KCaI2Br (P1) by DFT (PBEsol) => static relative permittivity 6.3
PtNiGeSi (Pmn21) by DFT (PBEsol) => near-Fermi-level density of states (DOS, window half-width ≈ 0.2 eV) 0.287 states/eV per atom, Hill-averaged shear modulus GH 71.59 GPa, Young's modulus E in the Hill approximation 188.3 GPa, Poisson's ratio νH in the Hill approximation 0.315, vL (polycrystal) 5.044 km/s, transverse sound velocity vt of the polycrystalline aggregate 2.619 km/s